Simulation summary

InGaZnO4 quenched into the amorphous state at 3 K ps⁻¹, O atom (neighbours Zn at 2.00 Å (which has 4 O), In at 2.24 Å (6 O), In at 2.25 Å (6 O), In at 2.26 Å (6 O); 2.58 Å from the defect) at interstitial H (charge 0; as H on metal; nearest metals Zn at 1.8 Å, Zn at 1.9 Å, In at 2.5 Å, Ga at 2.8 Å and Zn at 3.4 Å)
functional: r2SCAN
remark: a learned potential made the glass; the structure isn't a minimum in HSE06; this form is never the stable one in HSE06
¹⁷O isotropic hyperfine coupling constant: -24.0 MHz
smallest-magnitude ¹⁷O A-tensor principal component: -8.0 MHz
¹⁷O hyperfine principal value (intermediate in magnitude): -8.3 MHz
largest-magnitude ¹⁷O A-tensor principal component: -55.6 MHz

amorphous SiO2 with 4.1 OH per nm², reaction O-H* + Mo(NtBu)2(NMe2)2 → O-Mo(NtBu)2(NMe2)* + HNMe2 (Mo(NtBu)2(NMe2)2 = bis(tert-butylimido)bis(dimethylamido)molybdenum) at a full inhibitor layer of bis(dimethylamino)dimethylsilane (bound by SiMe2(NMe2)2 + H* → SiC4H12N* + C2H7N; 2.1 per nm²), less one molecule per cell,, 1.45 nm² cell, gas at 10 Pa
functional: transition-state theory on HSE06-D3(BJ)//r2SCAN+rVV10
remark: not checked against measurements; from a constrained structure, not a true saddle; one patch of a glass that a learned potential made; the reference layer relaxed to a lower form; the slab has a lower form; with estimated vibrations
log10 of the net rate per site in s⁻¹ at 150 °C, for this reaction in the absence of competing ones: -1.9
log10 of the net rate per site in s⁻¹ at 250 °C, for this reaction in the absence of competing ones: -3.1
log10 of the net rate per site in s⁻¹ at 350 °C, for this reaction in the absence of competing ones: -3.8

Si(100)(2×1)-H, one H atop each dimer atom, etch step (*Si)2(*SiH)SiF + H2O2(g) → (*Si)(*SiH)SiF(OH) + *Si(OH) (H2O2 breaking the Si-Si back bond), cell area 1.18 nm²
functional: HSE06-D3(BJ)//r2SCAN+rVV10
remark: not checked against measurements
reactant adsorption energy before reaction (negative means binding): -0.35 eV
energy of reaction, separated reactants to product: -4.38 eV

the gas-phase dissociative electron attachment e⁻ + CuCp(NH3) → Cu(NH3) + Cp⁻
functional: r2SCAN-D4//ωB97X-D3(BJ)
remark: not checked against measurements
thermochemical reaction threshold ΔE(0 K): 1.47 eV

MeCHO adsorbed on bare Cu2O(111), not dissociated, surface concentration 0.81E14 cm-2
functional: HSE06-D3//r2SCAN+rVV10
remark: distant slab atoms move, so it may depend on the cell's size; the surface is metastable, as it has a lower form
binding energy to the surface (negative if bound): -1.19 eV

amorphous Ta2O5 surface bearing 4.7 OH groups per nm², tricarbonyl(trimethylenemethane)ruthenium adsorbed, 10 Pa gas pressure, 1.27 nm² cell
functional: transition-state theory on rev-vdW-DF2//r2SCAN+rVV10
remark: not checked against measurements; one patch of a glass that a learned potential made; the slab has a lower form
log10 θ_mol,eq (fractional, non-reactive) at 250 °C: -7.2

(-111)-oriented monoclinic HfO2 after surface hydroxylation (2.3 × 10¹⁴ terminal and 2.3 × 10¹⁴ bridging OH groups/cm²), Cl atom (bonded to B, and to Hf of the surface; one of 2 alike) of intact adsorbed BCl3, θ = 0.76 nm⁻²
functional: PBEsol ΔSCF on r2SCAN+rVV10 geometries
remark: not checked against measurements; a bond of the surface opens
Cl 2p3/2 CLS vs. B-bonded Cl in gas-phase BCl3: -2.73 eV

gaseous PtCl3⁻, singlet, anion of: platinum trichloride
functional: ωB97X-D3(BJ)
harm. freq. (mode 1/6, ascending): 96 cm-1
harm. freq. (mode 2/6, ascending): 119 cm-1
harm. freq. (mode 3/6, ascending): 123 cm-1
harm. freq. (mode 4/6, ascending): 340 cm-1
harm. freq. (mode 5/6, ascending): 344 cm-1
harm. freq. (mode 6/6, ascending): 392 cm-1